Mg3Sn, (0001) film, about 10 Å thick, with Cd for the outermost Mg | DFT (r2SCAN) | electron work function 3.94 eV
CsPbBrCl₂ perovskite (P4/mmm, tetragonal) | DFT (LDA) | orientationally averaged effective hole mass (harmonic average) 0.130 m0 | Hill-averaged shear modulus G_H 10.11 GPa | Young's modulus (Voigt–Reuss–Hill average) 27.08 GPa | frequency of the highest optical mode at Γ in the computed cell 152.8 cm^-1 | Poisson's ratio (Voigt–Reuss–Hill average) 0.340
Pd2GeSi (Pmn21), Sb substituting for Ge, under -3% of biaxial strain in the (010) plane (on the ordered crystal's own axes), 12.5% Sb | DFT (PBEsol) | electronic DOS in a window of about ±0.4 eV centered on the Fermi energy 0.277 states/eV per atom
SrInCdSb₂ (P3m1, trigonal) | MACE-MPA-0 (machine-learned potential) | atomic volume 33.0 A^3/atom
Sn₂Si₄C₅Ge (Cm, monoclinic), B substituting for Si (site 3 of 4), B doping level: 25% | DFT (PBEsol) (remark: doubtful) | electronic DOS in a window of about ±0.4 eV centered on the Fermi energy 0.070 states/eV per atom
KLaC₄ (C2, monoclinic), neutral missing C atom (5-fold site), 24-atom simulation cell | DFT (PBE) | total magnetization of the cell 2 μ_B | max. atomic spin moment m_s 1.523 μ_B
orthorhombic GeS, P substituting for S, site fraction 1/16 | MACE-MPA-0 (machine-learned potential) (remark: doubtful: it includes the strain energy of another functional's geometry) | energy of substitution 1.08 eV
hcp Ti, substitutional Hf impurity, site fraction 1/36 | DFT (PBE) | electronic DOS in a window of about ±0.4 eV centered on the Fermi energy 1.262 states/eV per atom